Computed values

compound; space group; functional; remark; result
HfMo; Imma, no. 74; r²SCAN; -; "number of 5d electrons per hafnium atom in filled states 2.9; occupied Hf 5d band centre relative to EF -1.83 eV; number of 4d electrons per molybdenum atom in filled states 5.3; occupied Mo 4d band centre relative to EF -1.90 eV"
Ba2RhPd3Sn4; P-4m2, no. 115; r²SCAN; -; ρ 8.02 g/cc
Ni2CuGa; P4/mmm, no. 123; r²SCAN; -; E_form -0.26 eV per atom
Ti5MoIr4; P4/mmm, no. 123; r²SCAN; -; "reflectance at 450 nm 50 %; reflectance at 550 nm 53 %; reflectance at 633 nm 54 %; reflectance at 650 nm 55 %"
PdCuAu4; C2/m, no. 12; r²SCAN; -; "interband imaginary permittivity ε″ at 0.5 eV 46; interband imaginary permittivity ε″ at 0.75 eV 22; interband imaginary permittivity ε″ at 1 eV 16; interband imaginary permittivity ε″ at 1.25 eV 13; interband imaginary permittivity ε″ at 1.5 eV 14; interband imaginary permittivity ε″ at 2 eV 11"
RbNa2AsO4; I-42m, no. 121; r²SCAN; -; "EFG Vzz (O) 12.1 ×10²¹ V/m²; asymmetry parameter of the electric field gradient at O 0.04; size of the O NMR quadrupolar coupling CQ 7.50 MHz; highest pure quadrupole resonance frequency of oxygen 2.25 MHz"
SnNbMoO6; P42nm; r²SCAN+U; -; ab-plane hole mass 2.3 m_e
Mg9InGa2; P4/mmm, no. 123; r²SCAN; -; "shear modulus of elasticity 25.0 GPa; Young's modulus 63.6 GPa; Poisson coefficient 0.27; ρ 3.15 g/cc; bulk modulus −V(∂P/∂V) 46.6 GPa; universal anisotropic index 0.09"
Ba2Zr6BCl17; I4/m, no. 87; r²SCAN+rVV10; -; "average QTAIM charge of Ba 1.65 e; average QTAIM charge of Zr 1.90 e; average QTAIM charge of B -2.36 e; average QTAIM charge of Cl -0.72 e"
Rb2CeAu2Se4; C2/m, no. 12; r²SCAN+rVV10 shifted to the HSE06 gap; -; "n(0) 2.79; ε∞ 7.76; index of refraction at 589 nm 3.12; long-wavelength birefringence 0.469; 589 nm birefringence 0.694; lowest photon energy with direct absorption coefficient α_dir ≥ 1 μm⁻¹ 1.09 eV"
CoRh2Ir8; C2/m, no. 12; r²SCAN; metallic, and in good metals electrons carry most of the heat; "bulk-to-shear modulus ratio 1.66; P-wave velocity VP 5.59 km/s; transverse elastic wave velocity vt 3.23 km/s; Debye sound velocity vD 3.59 km/s; T_Debye 445 K; amorphous limit of the lattice thermal conductivity 1.2 W/m·K"
MnPa2SeS4; C2/m; r²SCAN; -; "nearest-neighbour bond length d(Mn–S) 2.55 angstrom; nearest-neighbour bond length d(Pa–S) 2.73 angstrom; nearest-neighbour bond length d(Pa–Se) 2.89 angstrom"
ZrV2Ru5B2; P4/mbm, no. 127; r²SCAN; -; magnetic moment per atom 0.00 μ_B/atom
V5WMo6; Immm, no. 71; r²SCAN; -; "bare Drude plasma energy 7.35 eV; lowest unscreened intraband plasma energy over electric-field directions 7.12 eV; lowest bulk plasmon energy 11.14 eV; −ε1/ε2 at 633 nm 0.05; solar absorptance of an opaque sample 34 %; light transmittance τv of a 10 nm layer 15 %"
RbPb2Ta3O10; P4/mmm; r²SCAN; -; "mean Bader basin volume V_Bader of Rb 28.5 Å³; mean Bader basin volume V_Bader of Pb 18.9 Å³; mean Bader basin volume V_Bader of Ta 9.3 Å³; mean Bader basin volume V_Bader of O 14.4 Å³"
AuInSb; P3m1, no. 156; r²SCAN+rVV10; -; "number of 5d electrons per gold atom in filled states 9.6; occupied Au 5d band centre relative to EF -4.94 eV; number of 5s electrons per indium atom in filled states 1.4; occupied In 5s band centre relative to EF -5.02 eV; number of 5p electrons per indium atom in filled states 1.9; number of 5s electrons per antimony atom in filled states 1.7"
VMn2Ir; Fm-3m, no. 225; r²SCAN; -; "V 3d partial density of states at the Fermi level per eV per V atom 0.36; Mn 3d partial density of states at the Fermi level per eV per Mn atom 0.34; Ir 5d partial density of states at the Fermi level per eV per Ir atom 0.51"
C6H18CaN2O7; C2/c, no. 15; r²SCAN+rVV10; -; "EFG Vzz (Ca) 0.90 ×10²¹ V/m²; asymmetry parameter of the electric field gradient at Ca 0.15; size of the Ca NMR quadrupolar coupling CQ 0.889 MHz; highest pure quadrupole resonance frequency of calcium 0.190 MHz; EFG Vzz (N) -8.59 ×10²¹ V/m²; asymmetry parameter of the electric field gradient at N 0.27"
Ba3Cu2Al2F16; P2_1, no. 4; r²SCAN+U; -; "average QTAIM charge of Ba 1.77 e; average QTAIM charge of Cu 1.43 e; average QTAIM charge of Al 2.63 e; average QTAIM charge of F -0.84 e"
ScZrSn; P4/nmm, no. 129; r²SCAN; metallic, and in good metals electrons carry most of the heat; "bulk-to-shear modulus ratio 2.37; P-wave velocity VP 4.69 km/s; transverse elastic wave velocity vt 2.44 km/s; Debye sound velocity vD 2.73 km/s; T_Debye 283 K; amorphous limit of the lattice thermal conductivity 0.64 W/m·K"
Ca2RhAg3; R-3m, no. 166; r²SCAN; metallic, and in good metals electrons carry most of the heat; "bulk-to-shear modulus ratio 2.58; P-wave velocity VP 4.19 km/s; transverse elastic wave velocity vt 2.12 km/s; Debye sound velocity vD 2.37 km/s; T_Debye 259 K; amorphous limit of the lattice thermal conductivity 0.63 W/m·K"
RbKMnO4; Pnma, no. 62; HSE; -; largest sphere-integrated Mn moment magnitude 0.81 μB
Ac4N2Se2S; C2/m, no. 12; r²SCAN+rVV10; -; "electron effective mass mn* (density of states) 1.6 m_e; electron effective density of states (Nc) at 300 K 5e+19 cm^-3; splitting between the lowest and second-lowest conduction bands 1.21 eV; hole effective mass 0.86 m_e; mh* (DOS) 1.1 m_e; effective density of states at the valence band edge at 300 K 2.7e+19 cm^-3"
Na2BiPuS4; P2/m, no. 10; r²SCAN; -; "electron effective mass mn* (density of states) 14 m_e; electron effective density of states (Nc) at 300 K 1.4e+21 cm^-3; energy separation to the next conduction band of the same spin 0.01 eV; mh* (DOS) 30 m_e; effective density of states at the valence band edge at 300 K 4.1e+21 cm^-3; spacing between the uppermost valence band and the next one of like spin 0.00 eV"
VCl2·2H2O; C2/m, no. 12; r²SCAN+U+rVV10; -; "hull distance 0.0 meV atom⁻¹; ρ 2.39 g/cc"
K3ZnCl5; I4/mcm, no. 140; r²SCAN; -; electronic band gap at the r2SCAN level without SOC 4.97 eV
MgIn3Ga2; C2/m, no. 12; r²SCAN; -; "interband imaginary permittivity ε″ at 0.5 eV 187; interband imaginary permittivity ε″ at 0.75 eV 128; interband imaginary permittivity ε″ at 1 eV 85; interband imaginary permittivity ε″ at 1.25 eV 64; interband imaginary permittivity ε″ at 1.5 eV 48; interband imaginary permittivity ε″ at 2 eV 27"
TiTa4W3; Pmmm; r²SCAN; -; "Ti 3d partial density of states at the Fermi level per eV per Ti atom 1.48; Ta 5d partial density of states at the Fermi level per eV per Ta atom 0.63; W 5d partial density of states at the Fermi level per eV per W atom 0.55"
TlPt(SO4)2; C2/m, no. 12; r²SCAN; -; "EFG Vzz (Tl) -7.85 ×10²¹ V/m²; asymmetry parameter of the electric field gradient at Tl 0.25; EFG Vzz (S) -3.64 ×10²¹ V/m²; asymmetry parameter of the electric field gradient at S 0.38; size of the S NMR quadrupolar coupling CQ 6.12 MHz; highest pure quadrupole resonance frequency of sulfur 3.13 MHz"
KU2Se6; Immm, no. 71; r²SCAN+rVV10; -; DOS at EF with SOC 0.16 per eV per atom
CaLa7; Fm-3m, no. 225; r²SCAN; -; "real part ε1 of the complex permittivity for 633 nm light -14; optical dielectric constant (imaginary part, 633 nm) 18"
Zn2GaSbO6; R3; r²SCAN; -; "band-gap shift per unit pressure 42.0 meV/GPa; computed derivative of the band gap with respect to ln V -8.52 eV; computed volume deformation potential of the minimum direct band gap -8.53 eV; bulk modulus −V(∂P/∂V) 203 GPa"